Q: What does r2SCAN give for H_i defect in amorphous Sn-Zn oxide, cation ratio Sn:Zn = 2:1 (charge -1, with H bonded to Zn at 1.73 Å, Sn at 1.85 Å, and 2.28 Å from the nearest O) (remark: a learned potential made the glass; this method's wavenumbers just missed their lab check)?
A: The highest harmonic wavenumber of H is 1466 cm-1 and the Bader charge of H is -0.42 e.

Q: What does r2SCAN give for an O vacancy holding one H in amorphous In-Si oxide (In:Si = 14:1) (charge +1, with H bonded to In at 1.84 Å, In at 2.08 Å, and 2.61 Å from the nearest O) (remark: a learned potential made the glass; this method's wavenumbers just missed their lab check)?
A: The highest harmonic wavenumber of H is 1446 cm-1 and the Bader charge of H is -0.47 e.

Q: What does r2SCAN give for H_i defect in amorphous In-Ti oxide, cation ratio In:Ti = 5:1 (charge -1, with H bonded to Ti at 1.89 Å, Ti at 2.00 Å, and 2.34 Å from the nearest O) (remark: a learned potential made the glass; this method's wavenumbers just missed their lab check)?
A: The highest harmonic wavenumber of H is 1330 cm-1 and the Bader charge of H is -0.55 e.

Task: estimate the r2SCAN result for a-In-Sn-Zn-O (In:Sn:Zn = 4:1:1) containing an H_i defect (charge -1, with H bonded to In at 1.75 Å, In at 2.07 Å, and 2.25 Å from the nearest O) (remark: a learned potential made the glass; this method's wavenumbers just missed their lab check).
Answer: highest harmonic wavenumber of H 1733 cm-1 and Bader charge of H -0.42 e